Computed values

At the SCAN level, cubic V3TiN4 [#221] (remark: doubtful: the cell and its end members may not have kept one structure) shows an energy of mixing from TiN and VN in the Fm-3m structure of 0.924 meV/atom.